Calculated properties

monoclinic Pb$_{5}$TeO$_{8}$ (P2$_{1}$/c) | r²SCAN | electrons per atom (filled shells, Pb 6s) 1.8 | band centre from the valence band top (filled shells, Pb 6s) -5.74 eV | electrons per atom (filled shells, Pb 6p) 1.1 | band centre from the valence band top (filled shells, Pb 6p) -2.74 eV | electrons per atom (filled shells, Te 5s) 0.7 | band centre from the valence band top (filled shells, Te 5s) -9.67 eV
orthorhombic platinum monogermanide | r²SCAN | electrons per atom (filled shells, Pt 5d) 8.9 | band centre from the Fermi level (filled shells, Pt 5d) -4.37 eV | electrons per atom (filled shells, Ge 4s) 1.5 | band centre from the Fermi level (filled shells, Ge 4s) -9.51 eV | electrons per atom (filled shells, Ge 4p) 2.7 | band centre from the Fermi level (filled shells, Ge 4p) -4.76 eV
orthorhombic Sc$_{6}$NiPt$_{5}$ (Cmmm) | r²SCAN | electrons per atom (filled shells, Sc 3d) 1.8 | band centre from the Fermi level (filled shells, Sc 3d) -2.94 eV | electrons per atom (filled shells, Ni 3d) 8.9 | band centre from the Fermi level (filled shells, Ni 3d) -1.78 eV | electrons per atom (filled shells, Pt 5d) 9.0 | band centre from the Fermi level (filled shells, Pt 5d) -3.91 eV
orthorhombic RbPbPS$_{4}$ (P2$_{1}$2$_{1}$2$_{1}$) | r2SCAN+rVV10 | electrons per atom (filled shells, S 3p) 4.7 | band centre from the valence band top (filled shells, S 3p) -2.02 eV
orthorhombic Sc$_{2}$Ir$_{3}$Ga$_{9}$ (Cmcm) | r²SCAN | electrons per atom (filled shells, Sc 3d) 1.9 | band centre from the Fermi level (filled shells, Sc 3d) -2.09 eV | electrons per atom (filled shells, Ir 5d) 8.1 | band centre from the Fermi level (filled shells, Ir 5d) -3.15 eV | electrons per atom (filled shells, Ga 4s) 1.0 | band centre from the Fermi level (filled shells, Ga 4s) -7.01 eV
orthorhombic zinc germanium nitride | r²SCAN | electrons per atom (filled shells, N 2p) 4.5 | band centre from the valence band top (filled shells, N 2p) -3.14 eV
monoclinic AgMgCl$_{4}$ (P2$_{1}$/c) | r2SCAN+rVV10 | electrons per atom (filled shells, Ag 4d) 9.5 | band centre from the valence band top (filled shells, Ag 4d) -3.21 eV | electrons per atom (filled shells, Cl 3p) 5.6 | band centre from the valence band top (filled shells, Cl 3p) -2.51 eV
monoclinic Ba$_{6}$PI$_{3}$Br$_{2}$ (C2/m) | r2SCAN+rVV10 | electrons per atom (filled shells, Ba 5p) 5.9 | band centre from the Fermi level (filled shells, Ba 5p) -14.97 eV | electrons per atom (filled shells, P 3p) 4.9 | band centre from the Fermi level (filled shells, P 3p) -2.46 eV | electrons per atom (filled shells, I 5p) 5.7 | band centre from the Fermi level (filled shells, I 5p) -5.57 eV